First-principles data

| compound | space group | case | method | remark | result | lab value |
|---|---|---|---|---|---|---|
| Pd2Ga2Ge | P-3m1 | - | PBEsol | - | resistivity times mean free path, ρλ (in the basal plane) 11.89 10⁻¹⁶ Ω m²; resistivity times mean free path, ρλ (along c) 23.44 10⁻¹⁶ Ω m²; Poisson's ratio (Hill average) 0.364; longitudinal speed of sound in a polycrystal 4.515 km/s; transverse speed of sound in a polycrystal 2.085 km/s; elastic Debye temperature 275.7 K | - |
| tellurium (Te) | P3_121 | applied [0001]–[1-100] shear of +1.5% | HSE03 | - | computed band gap 0.70 eV | unstrained Te (hexagonal, P3121): band gap 0.32 eV (electrical conductivity) |
| Y2ScCu3O6 | C2/m | - | HSE06 | - | density 4.881 g/cm³; mean distance to the nearest neighbour 1.924 Å; lattice constant a 5.931 Å; lattice constant b 10.27 Å; lattice constant c 6.023 Å; β of the conventional cell 109.2 ° | - |
| Rb2H2Te | C2/c | - | r2SCAN | - | lowest optical phonon at the zone centre (negative if imaginary) -68.71 cm⁻¹; mean electronic relative permittivity 3.271; long-wavelength refractive index (mean over directions) 1.808 | - |
| IrPt2 | P-3m1 | - | optB88-vdW | - | volume 15.4 Å³ per atom | - |
| bismuth sulphide (Bi2S3) | R-3c | -0.8% strain applied along the [0001] axis | SevenNet-0 (machine-learned potential) | without LO-TO splitting | top optical phonon 291 cm⁻¹ | - |
| LaCuSi | P63/mmc | - | r2SCAN | - | lowest optical phonon at the zone centre (negative if imaginary) 81.00 cm⁻¹ | - |
| HfZrSiGeO8 | I-4m2 | - | MACE-MPA-0 (machine-learned potential) | - | bulk modulus 198 GPa | - |